DFT results

| compound | space group | system | functional | remark | result |
|---|---|---|---|---|---|
| AsCuSr | - | film, in (11-20) orientation,, ≈8-Å-thick layer with the outermost As substituted by Sb, indices in the ordered crystal's lattice basis | HSE06 hybrid DFT | - | calculated E<sub>g</sub>^dir 0.330 eV |
| orthorhombic B<sub>3</sub>CV<sub>3</sub>(001) | No. 63 | 5.9 Å thick film | r2SCAN meta-GGA | - | work function Φ 4.60 eV |
| hexagonal CrFe<sub>3</sub>Nb<sub>2</sub>(10-10) | No. 194 | 12.5 Å thick film | r2SCAN meta-GGA | doubtful | surface energy per unit area 2.67 J m⁻² |
| Zr3Pt2PdAlIn2 | Amm2 | - | DFT-LDA | - | DOS within ~0.4 eV of E<sub>F</sub> 0.437 states/eV per atom |
| tetragonal Fe<sub>2</sub>MnNi<sub>5</sub>Pd<sub>4</sub> | No. 123 | zinc substitutional on manganese (Zn<sub>Mn</sub>), site fraction 1/4 | r2SCAN meta-GGA | - | DOS within ~0.4 eV of E<sub>F</sub> 0.611 states/eV per atom; spin polarization near the Fermi level -49.63 %; total spin magnetic moment of the cell 55.42 μ_B; highest spin magnetic moment among all atomic sites 3.651 μ_B |
| orthorhombic ordered Sn<sub>0.25</sub>Si<sub>0.25</sub>Ge<sub>0.5</sub> | No. 25 | antimony substitutional on germanium (Sb<sub>Ge</sub>) (site 3 of 6), site fraction 1/16 | HSE06 hybrid DFT | - | calculated largest gap near E<sub>F</sub> 0.215 eV; calculated energy separation between the highest filled and lowest empty states 0.000 eV |
| InAl5 | P4/mmm | (110) surface, 10.4 Å film | GAM | - | work function Φ 4.07 eV |
| orthorhombic Hf<sub>3</sub>InTi | No. 63 | - | r2SCAN meta-GGA | - | DOS within ~0.4 eV of E<sub>F</sub> 0.923 states/eV per atom |